| Crystal | Case | Functional | Remark | Result |
|---|---|---|---|---|
| the gas-phase reaction AlCpI2 → AlCp + I2 | - | ωB97M(2)//PBE0-D3(BJ) | the same calculation in ωB97M-V missed its lab check on main-group barriers; the saddle lies below the separated products; the program warned about an electronic state; a bond opens before this saddle, over an unknown barrier | single-step activation enthalpy at 298 K 285.8 kJ mol⁻¹ |
| vapor-phase oxidative addition (OA) step Co(CO)₃ + N₂H₄ → Co(NH₂)₂(CO)₃ | - | PBE0-D3(BJ)//ωB97X-D3(BJ) | the same calculation in ωB97M-V missed its lab check on activation energies | enthalpy of the doublet transition state relative to the separated reactants at 298 K 89.4 kJ mol⁻¹ |
| gas-phase reaction Hf(CH3O)3Cp + Si(NH2)4 → Hf(NHSi(NH2)3)(CH3O)3 + CpH | second reactant: a molecular model of an amino group; surface modeled: silicon nitride | PW6B95-D3(BJ)//ωB97X-D3(BJ) | not checked against measurements; another of the model's groups binds in the highest saddle, which may lie too low | enthalpy of the singlet transition state relative to the separated reactants at 298 K 55.2 kJ mol⁻¹ |
| the gas-phase silylation AlH(CH3)2 + SiH4 → AlH(SiH3)(CH3) + CH4 | - | CCSD(T)//ωB97X-D3(BJ) | not checked against measurements | enthalpy of the singlet transition state relative to the separated reactants at 298 K 136.4 kJ mol⁻¹ |
| gas-phase reaction Sb(NEtMe)3 → Sb(NHMe)(NEtMe)2 + C2H4 | - | r2SCAN-D4//PBE0-D3(BJ) | not checked against measurements | single-step enthalpy barrier at 298 K 243.0 kJ mol⁻¹ |
| gas-phase reaction HfCp(NMe2)3 + NH3 → Hf(NH2)(NMe2)3 + CpH | - | CCSD(T)//PBE0-D3(BJ) | not checked against measurements; the barrier from the reactants' complex may be much higher | H_TS − ΣH(separated reactants) at 298 K, one step 129.2 kJ mol⁻¹ |
| gas-phase conversion of GeH₄ to GeH₃NHNH₂ via protonolysis by N₂H₄ with release of H₂ | - | PW6B95-D3(BJ)//ωB97X-D3(BJ) | the same calculation in ωB97M-V missed its lab check on activation energies | enthalpy of the singlet transition state relative to the separated reactants at 298 K 194.2 kJ mol⁻¹ |
| gas-phase conversion of ZnCl₂ to Zn(HCOO)Cl via protonolysis by HCOOH with release of HCl | - | r2SCAN-D4//ωB97X-D3(BJ) | the same calculation in ωB97M-V missed its lab check on activation energies; the saddle lies below the separated products | enthalpy of the singlet transition state relative to the separated reactants at 298 K -2.1 kJ mol⁻¹ |
| gas-phase reaction NiHCl → Ni + HCl | - | ωB97M(2)//PBE0-D3(BJ) | not checked against measurements; the saddle lies below the separated products; the program warned about an electronic state | single-step enthalpy barrier at 298 K 148.7 kJ mol⁻¹ |
| the gas-phase ligand exchange SiH3N(CH3)2 + Al(C2H5)3 → SiH2(CH2CH3)(N(CH3)2) + AlH(C2H5)2 | - | r2SCAN-D4//ωB97X-D3(BJ) | not checked against measurements | enthalpy of the singlet transition state relative to the separated reactants at 298 K 30.2 kJ mol⁻¹ |
| gas-phase reaction Ru(C2H5)Cp(CO)2 + Si(OH)(OSiH3)3 → RuCp(OH)(CO)2 + Si(OSiH3)3(CH2CH3) | second reactant: a molecular model of a lone silanol; surface modeled: silica | ωB97M-V//ωB97X-D3(BJ) | not checked against measurements | enthalpy of the singlet transition state relative to the separated reactants at 298 K 215.0 kJ mol⁻¹ |
| bimolecular gas-phase insertion step SiCl₂ + TiF₄ → Ti(SiCl₂F)F₃ | - | PW6B95-D3(BJ)//ωB97X-D3(BJ) | the same calculation in ωB97M-V missed its lab check on activation energies; a lower saddle may exist | enthalpy of the singlet transition state relative to the separated reactants at 298 K -1.4 kJ mol⁻¹ |
| the gas-phase reaction RuCp(allyl)(CO) + NH3 → Ru(allyl)(NH2)(CO) + CpH | - | r2SCAN-D4//PBE0-D3(BJ) | not checked against measurements; the saddle lies below the separated products; the barrier from the reactants' complex may be much higher | H_TS − ΣH(separated reactants) at 298 K, one step 141.7 kJ mol⁻¹ |
| gas-phase reaction SiH3OC(CF3)(CHC(CF3)(O)) → SiHOC(CF3)(CHC(CF3)(O)) + H2 | - | CCSD(T)//ωB97M-V | the same calculation in ωB97M-V missed its lab check on main-group barriers | single-step activation enthalpy at 298 K 266.8 kJ mol⁻¹ |
| the gas-phase reaction SiH3(OtBu) → SiH3(OH) + Me2C=CH2 | - | r2SCAN-D4//PBE0-D3(BJ) | not checked against measurements | single-step enthalpy barrier at 298 K 207.0 kJ mol⁻¹ |
| the gas-phase reaction Si(nPr)Cl3 + NH3 → Si(nPr)Cl2(NH2) + HCl | - | ωB97M-V//PBE0-D3(BJ) | not checked against measurements; the barrier from the reactants' complex may be much higher | H_TS − ΣH(separated reactants) at 298 K, one step 51.8 kJ mol⁻¹; one-step Gibbs free energy barrier at 298 K and 1 bar relative to the separated reactants 98 kJ mol⁻¹; one-step Gibbs free energy barrier at 500 K and 1 bar relative to the separated reactants 131 kJ mol⁻¹; one-step Gibbs free energy barrier at 700 K and 1 bar relative to the separated reactants 163 kJ mol⁻¹ |
| gas-phase reaction InCp + H2O → In(OH) + CpH | - | ωB97M(2)//PBE0-D3(BJ) | not checked against measurements; the barrier from the reactants' complex may be much higher | H_TS − ΣH(separated reactants) at 298 K, one step 73.6 kJ mol⁻¹ |
| bimolecular gas-phase insertion step SiF₂ + Zn(CH₃)₂ → Zn(SiF₂CH₃)(CH₃) | - | CCSD(T)//ωB97X-D3(BJ) | the same calculation in ωB97M-V missed its lab check on activation energies; its basis overbinds saddles with such heavy atoms, so the barrier is probably too low | enthalpy of the singlet transition state relative to the separated reactants at 298 K -0.9 kJ mol⁻¹ |
| the gas-phase reaction VO(OiPr)3 + H2O → VO(OH)(OiPr)2 + iPrOH | - | PBE0-D3(BJ) | not checked against measurements; the barrier from the reactants' complex may be much higher | H_TS − ΣH(separated reactants) at 298 K, one step 45.3 kJ mol⁻¹; Eyring activation entropy of one step at 298 K and 1 bar, with separated reactants as reference -142 J/(mol K) |
| WOF₄ + HI → W(OH)F₄I (addition, gas phase) | - | PBE0-D3(BJ)//ωB97X-D3(BJ) | not checked against measurements | enthalpy of the singlet transition state relative to the separated reactants at 298 K 83.0 kJ mol⁻¹ |
| vapor-phase conversion of TaCl₅ to Ta(N(CH₃)₂)Cl₄ by ligand exchange with SiH₃N(CH₃)₂ (byproduct SiH₃Cl) | - | ωB97M-V//ωB97X-D3(BJ) | not checked against measurements | enthalpy of the singlet transition state relative to the separated reactants at 298 K 5.8 kJ mol⁻¹ |
| gas-phase reaction HF + Si(NH2)(OSiH3)3 → NH3 + SiF(OSiH3)3 | second reactant: a molecular model of an amino group on oxide; surface modeled: silicon oxynitride | r2SCAN-D4//ωB97X-D3(BJ) | not checked against measurements | enthalpy of the singlet transition state relative to the separated reactants at 298 K -3.0 kJ mol⁻¹ |
| gas-phase reaction Se(NiPr2)2 → SeH(NiPr2) + iPrN=CMe2 | - | ωB97M(2)//PBE0-D3(BJ) | not checked against measurements | single-step enthalpy barrier at 298 K 167.7 kJ mol⁻¹ |
| MoO₂Cl₂ + SiH₄ → MoH(O)(SiH₃O)Cl₂ (addition, gas phase) | - | PW6B95-D3(BJ)//ωB97X-D3(BJ) | not checked against measurements | enthalpy of the singlet transition state relative to the separated reactants at 298 K 78.1 kJ mol⁻¹ |